Calculated properties

dissociative electron attachment to gas-phase Mo(CO)2(N2) producing Mo(CO)(N2)⁻ and CO
functional: ωB97M-V//ωB97X-D3(BJ)
remark: not checked against measurements; the double hybrid and the other functionals disagree; a ground state's spin is unsure; spin-contaminated
thermodynamic threshold (T = 0 K): 1.28 eV

gas-phase dissociative ionization e⁻ + Co(NMe2) → Co⁺ + NMe2 + 2 e⁻
functional: B2GP-PLYP-D3(BJ)//ωB97X-D3(BJ)
remark: not checked against measurements; a ground state's spin is unsure
thermodynamic threshold (T = 0 K): 9.26 eV

electron-impact ion-pair formation from gas-phase IrO$_4$ giving IrO$_3$⁺ and O⁻
functional: ωB97M-V//ωB97X-D3(BJ)
remark: not checked against measurements
thermodynamic threshold (T = 0 K): 11.17 eV

the gas-phase dissociative ionization e⁻ + W(CF3)Cl5 → W(CF3)Cl4⁺ + Cl + 2 e⁻
functional: ωB97M-V//ωB97X-D3(BJ)
remark: not checked against measurements
thermodynamic threshold (T = 0 K): 10.66 eV

gas-phase ion-pair formation e⁻ + PH2(OMe) → PH2⁻ + OCH3⁺ (rearranged) + e⁻
functional: r2SCAN-D4//ωB97X-D3(BJ)
remark: not checked against measurements
thermodynamic threshold (T = 0 K): 9.37 eV

dissociative electron capture by C(OH) in the gas phase to form C⁻ and OH
functional: B2GP-PLYP-D3(BJ)//ωB97X-D3(BJ)
remark: not checked against measurements
thermodynamic threshold (T = 0 K): 4.27 eV

gas-phase ion-pair formation e⁻ + InMe(SH) → InMe⁺ + SH⁻ + e⁻
functional: r2SCAN-D4//ωB97X-D3(BJ)
remark: not checked against measurements
thermodynamic threshold (T = 0 K): 7.04 eV

the gas-phase dissociative ionization e⁻ + HfCl3(NC4H8) → HfCl2(NC4H8)⁺ + Cl + 2 e⁻, ligand: pyrrolidino
functional: ωB97M-V//ωB97X-D3(BJ)
remark: not checked against measurements
thermodynamic threshold (T = 0 K): 12.02 eV